DFT results

r2SCAN+rVV10 gives Mn₃Se₂S in No. 166 a volume per atom of 18.6 Å³ per atom.

r2SCAN+rVV10 gives MgAl₂TeSe₃ in No. 160 a computed bandgap energy of 1.63 eV.

r2SCAN+rVV10 gives Y₄FeAs₄O in No. 59 a maximum local magnetic moment of 2.75 μ_B, a saturation magnetisation μ_0M_s of 0.00 T and an abs(P(E_F)) of 0.00 %.

r2SCAN+DMFT at 600 K with a fixed double counting gives MnCoGe₄ in No. 87 a DMFT magnetic-ion character of the band-edge states (lesser of the two edge values, 0 if there is no gap or a broad band defines it) of 0.00 % and a DMFT lasting moment m averaged over the Mn sites of 2.63 μ_B.

Experimentally, La2O3 (P-3m1) has a formation enthalpy of -1794.1 kJ/mol, or -3.7189 eV/atom (298 K). DFT (r2SCAN) gives cubic La₂O₃ in No. 206 (spin-restricted) a heat of formation of -3.68 eV atom⁻¹.

DFT (r2SCAN) predicts that Y₃ScSi₃ in No. 161 has a mass per unit volume of 4.06 g/cm3, an E_hull (compound itself excluded from the hull) of 61 meV per atom, an E_coh per atom of 5.13 eV atom⁻¹ and a density of states at the Fermi energy of 0.08 per eV per atom.

DFT (r2SCAN) predicts that the Ti₄GeN₃ (101̄1) surface in No. 194 has a surface energy σ of 1.84 J/m².

DFT (r2SCAN) predicts that Ta2VNi6Ga3 in I4/mmm has a net magnetization of 0.00 μ_B/atom.

hybrid DFT (HSE06) predicts that Mg₂Fe₂O₅ in No. 164 has a computed E_g (direct) of 3.10 eV.

r2SCAN+DMFT at 600 K with a fixed double counting gives CoPd₄Cu₃ in No. 229 (double counting: fixed, bands: r2scan, kelvin: 600) a DMFT magnetic-ion character of the band-edge states (lesser of the two edge values, 0 if there is no gap or a broad band defines it) of 0.00 %.

DFT (r2SCAN) predicts that K₂Ba₂SCl₄ in No. 129 has a computed E_g (direct) of 2.95 eV.

DFT (r2SCAN) predicts that ThZr₂Fe₉ in No. 166 has a heat of formation of -0.11 eV atom⁻¹.

Experiment gives NiO (Fm-3m) a shear modulus of 84 GPa (298 K, fully dense) and a Young's modulus of 220 GPa (298 K, fully dense). r2SCAN+U gives NiO in No. 194 a shear modulus μ of 99 GPa and a Young's modulus (Y) of 258 GPa.

r2SCAN+rVV10 gives CoC4 in P-3m1 a mass per unit volume of 3.97 g/cm3, an E_hull (compound itself excluded from the hull) of 39 meV per atom and an E_coh per atom of 7.13 eV atom⁻¹.

r2SCAN+rVV10 predicts that NbVS₃ in No. 165 has a volume per atom of 17.1 Å³ per atom.

r2SCAN+U gives PbNi₂TiO₆ in No. 146 a K_0 of 180 GPa.